WSTe, Mo substituting for W (6-fold site) in a sheet, 1 in 12 by r2SCAN → E_vac − E_CBM 3.84 eV
rhombohedral Cd2Pb2Se5Sn(010) surface [R-3m], 8.4 Å thin film by mBEEF → E_vac − E_CBM 3.76 eV
monoclinic GeI4Pb [C2/m], 2D form, 4-layer-thick film by HSE06 → E_vac − E_CBM 3.69 eV
orthorhombic HgMgTe2(100) surface [Pmn21], 6.9 Å thin film by PBEsol → E_vac − E_CBM 3.77 eV